First-principles data

Y3BiO4Se2 [Amm2]; r²SCAN+rVV10; electron effective mass: 0.91 m_0